Computed values

amorphous In-Ga-Zn-O (In:Ga:Zn = 3:1:2), O atom (bonded to 2 In and 1 Ga at 1.83 to 2.28 Å), defect-free, quenched sample 7 by LAK on r2SCAN geometries (remark: such values missed their lab check; a learned potential made the glass) => NQCC C_Q for ¹⁷O 4.45 MHz
CH2C(O)CHC(CH)O(ads) on O-precovered Rh(111) with an O areal density of 6.0 × 10^14 cm⁻², 1.01 nm² cell by rev-vdW-DF2 => d(C_ads–Rh_surf), shortest 2.04 Å, d(O_ads–Rh_surf), shortest 2.04 Å, longest intra-adsorbate C-C bond length 1.51 Å, r_max(C–O), adsorbate-internal bonds 1.31 Å
wurtzite AlN with Sc on 25% of the cation sites, with the dopants confined to every second basal plane, stress-free, Al36Sc12N48 cell by hybrid DFT (HSE06) (remark: the same calculation in r2SCAN+rVV10 missed its lab check) => electronic dielectric constant in the basal plane 4.64, ε∞,∥ 4.74
the reaction Ti(NH)F3* → Ti(HF)NF2* on N/Ti-terminated TiN(100) by rev-vdW-DF2 (remark: this method puts whole depositions too far uphill; a bond is so stretched that an adsorbate may be little more than its pieces) => energy change of the surface reaction, each species adsorbed on its own 2.27 eV
monoclinic Cs3Cu8Se6 (#12), r2SCAN structure, axes b < c < a by hybrid DFT (HSE06) => average carrier speed at the Fermi level 3.18 ×10⁵ m/s
third transition state in the aqueous cleavage of the Si-O bond of Si(OSiH3)(OH)F-OSiH3 (a cluster model of SiO2) by water, 3 further explicit waters, in pure water, associative path; at this point: Si-O breaks by B3LYP-D4/C-PCM => Si–O_LG distance (LG: leaving group) 2.278 Å, magnitude of the imaginary vibrational frequency 140 cm⁻¹
reaction Ru(C6H6)(chd)* → Ru(cyclo[CCHCHCHCHCH])(chd)* + H* on Ru(0001) precovered with 7.5 H per nm², 1.59 nm² cell, chd: 1,3-cyclohexadiene by harmonic transition-state theory on RPBE//rev-vdW-DF2 (remark: may be too fast, as any rise to the separated fragments isn't counted; the reactant is unbound in this method, so this means little) => base-10 logarithm of the forward reaction rate constant in s⁻¹ at 200 °C 8.3, base-10 logarithm of the forward reaction rate constant in s⁻¹ at 300 °C 9.1, base-10 logarithm of the forward reaction rate constant in s⁻¹ at 400 °C 9.8
AlN (wurtzite), Mg content 16.7% and Ta content 8.33% of cation sites, (0001) film at -2% biaxial strain, one quasi-random Al36Mg8Ta4N48 cell by r2SCAN+rVV10 => ρ 4.134 g cm⁻³, effective polar phonon frequency perpendicular to c 659 cm⁻¹, effective frequency of polar phonons polarised along c 600 cm⁻¹
amorphous In-Ga-Zn-O (In:Ga:Zn = 1:1:4), In atom (neighbours O at 2.03, 2.03, 2.08 and 2.12 Å; nearest metal Zn at 3.13 Å; 2.14 Å from the defect) at an O vacancy (charge +1; the missing O was bonded to 1 In and 3 Zn; nearest metals Zn at 1.7 Å, Zn at 1.9 Å, In at 2.1 Å, Zn at 2.5 Å and Ga at 3.6 Å) by DFT (r2SCAN) (remark: a learned potential made the glass; it may ionize in a larger cell; this form is never the stable one in HSE06) => local s spin magnetization inside the PAW sphere 0.013 electrons, spin-up minus spin-down p occupancy of the atom's PAW sphere 0.013 electrons, d contribution to the atomic spin moment inside the PAW sphere 0.009 electrons
Ge(100)-(2×1) with one OH and one H coadsorbed on each dimer in a non-alternating arrangement along the row, Cl atom (in BCl2; bonded to B; one of 2 alike) of the adsorbed product of the step O-H* + BCl3 → O-BCl2* + HCl, coverage 0.78 per nm² by r2SCAN on r2SCAN+rVV10 geometries (remark: the product may have lower forms) => Cl Bader charge (ground state) -0.70 e, Bader charge of Cl with the core hole (hole charge included) 0.06 e, number of electrons gained by the adsorbate on core-hole formation from Bader analysis, which overestimates the charge transfer 0.17, spread of the Cl 2p3/2 initial-state shifts across like atoms (highest minus lowest) 0.12 eV
(10-10)-oriented AlN functionalized with a single NH2 at every surface Al site and a single H at every surface N site, reaction N-AlMe(OiPr)* + NH2 → N-AlMe(OCMe2)* + NH3 (hydrogen abstraction by a radical; following N-H* + AlMe2(OiPr) → N-AlMe(OiPr)* + CH4; the grafted Al is bonded to one N and one NH2 of the surface), 0.93 nm² cell by r2SCAN+rVV10 (remark: not checked against measurements) => reaction energy after byproduct desorption, relative to the separated reactants -0.78 eV, energy of reaction with all products still adsorbed, relative to the isolated reactants -1.07 eV, ΔE for desorption of the volatile product 0.28 eV
bare, unpassivated (0001) surface of the α polymorph of Al2O3, C atom (bonded to 3 H and C; one of 4 alike) of intact adsorbed SiH2(NEt2)2, coverage 0.73 per nm² by HSE06 ΔSCF on r2SCAN+rVV10 geometries (remark: its lab check passed, but had no case like this; partly dissociated, with a bond stretched by over 18%) => C 1s core-electron binding energy (CEBE) from the adsorbate-free substrate's vacuum level on a scale anchored to one measured line 289.72 eV
bare Mo(110), surface Mo atom (bonded to 10 Mo, and to F of the adsorbate; level with the adsorbate-free surface's top heavy atom; one of 8 alike) beside the adsorbed product of the step WF5* → WF4* + F* (earlier: WF6 dissociates at its bond to F), coverage 0.89 per nm² by r2SCAN+rVV10 (remark: the product may have lower forms) => d_min(Mo–Mo) 2.55 Å, longest Mo–Mo bond length 3.19 Å, length of the Mo-F bond to the adsorbed species 2.10 Å
amorphous organosilica (SiCOH) with a quarter of its siloxane linkages replaced by Si-CH2-Si (represented by Si32C16O48H32), one Xe atom, at one cell's lowest site, centred 3.44 Å from the nearest atom of the undisturbed glass, closest contact Xe to H 3.44 Å by r2SCAN+rVV10 (remark: not checked against measurements; the glass is a bond-switching model) => E(host + dissolved gas) − E(host) − E(free gas) -0.40 eV, ZPE correction to the solution energy 0.00 eV
interstitial H near the interface of pseudomorphic Si0.5Ge0.5 on Si(001), 4.2 Å into the Si0.5Ge0.5 from interface 1, bonded to 2 Si at charge +1, bonded to 1 Si at charge -1 by hybrid DFT (HSE06) (remark: one site in one model; this method missed its lab check) => isotropic 29Si hyperfine parameter at the most spin-polarized atom in charge state 0 -120.5 MHz
clean Pt(111), reaction Hacac → acac* + H* (by O-H scission; Hacac = acetylacetone (enol)), 1.07 nm² cell, gas at 10 Pa by transition-state theory on optB88-vdW//r2SCAN+rVV10 (remark: r2SCAN+rVV10 missed its lab check on sticking probabilities; its electronic state is in doubt) => Arrhenius activation energy Ea with the adsorbed state as initial state, T = 250 °C 0.52 eV, log10(k/s⁻¹) from the adsorbed state at 250 °C 9.8, common logarithm of the rate coefficient for the reverse process (per second) at 250 °C 11.4, base-10 logarithm of the reactive sticking coefficient, 250 °C -0.1